DFT results

formula & case & functional & remark & entropy change from crystal to vapour at 298 K and a pressure of 1 bar [J/(mol K)] \\
\hline
sublimation 1/3 Sn3(Me)6S3(s) → SnC2H6S(g) & molecular crystal, SG P21/c, 8 f.u./primitive cell & rev-vdW-DF2 & this method missed its lab check on differences between like compounds; probably too high, as the crystal has no thermal expansion or disorder & 196 \\
solid Ti(C9H19O4Si2)2(OSiMe3)2 (C9H19O4Si2 has SMILES C[Si](C)(C)OC(=O)C=C([O-])O[Si](C)(C)C) & molecular crystal, space group C2/c, 2 formula units per primitive cell, hypothetical packing copied from the Zr analogue & rev-vdW-DF2 & this method missed its lab check on differences between like compounds; probably too high, as the crystal has no thermal expansion or disorder & 285 \\
the sublimation 1/2 Hf2(thd)2(OiPr)6(s) → HfC20H40O5(g) & molecular crystal, space group P-1, 1 formula unit per primitive cell, an ordered model of a disordered crystal & rev-vdW-DF2 & this method missed its lab check on differences between like compounds; probably too high, as the crystal has no thermal expansion or disorder; a very soft mode may overstate the entropy and pressure & 326 \\